{"formula": "SrBeAsO₄F", "sg": "Cc", "xc": "r²SCAN+rVV10", "mass density [g/cm³]": 4.34, "formation energy with respect to competing phases [meV per atom]": 35, "cohesive energy [eV atom⁻¹]": 5.28}
{"formula": "Al₆WZr", "sg": "P4/mmm", "xc": "r²SCAN", "mass density [g/cm³]": 5.67, "formation energy with respect to competing phases [meV per atom]": 30, "cohesive energy [eV atom⁻¹]": 4.73, "electronic density of states at the Fermi level N(EF) [per eV per atom]": 0.31}
{"formula": "CdZnSi2Sb4", "sg": "I-4", "xc": "r²SCAN", "mass density [g/cm³]": 5.18, "formation energy with respect to competing phases [meV per atom]": 62, "cohesive energy [eV atom⁻¹]": 2.75}
{"formula": "Sn₃Au₂", "sg": "P6₃/mmc", "xc": "r²SCAN", "mass density [g/cm³]": 10.24, "formation energy with respect to competing phases [meV per atom]": 32, "cohesive energy [eV atom⁻¹]": 3.41, "electronic density of states at the Fermi level N(EF) [per eV per atom]": 0.39}